Simulation summary

r²SCAN predicts that a single copper impurity atom in In1 Ni3 (space group No. 194) (remark: it replaces Ni) has a heat of solution at saturation of 0.02 eV and a change of volume of 0.9 Å³ per solute atom.